Simulation summary

With PBEsol against the same mixture, we obtain for Lu6(BO3)4(CO3)2(C2O4) (P21/c) (compare: mixture) an energy in PBEsol above the mixture of its competing phases of 66 meV per atom. Calculations on Rb3NaPb4O6 (R3) (compare: mixture) with PBEsol against the same mixture yield an energy in PBEsol above the mixture of its competing phases of 24 meV per atom. With PBEsol against the same mixture, we obtain for Li2NiF4 (I4/mmm) (compare: mixture) an energy in PBEsol above the mixture of its competing phases of 23 meV per atom. Calculations on CaLaRh2P2 (Imm2) (compare: mixture) with PBEsol against the same mixture yield an energy in PBEsol above the mixture of its competing phases of 29 meV per atom.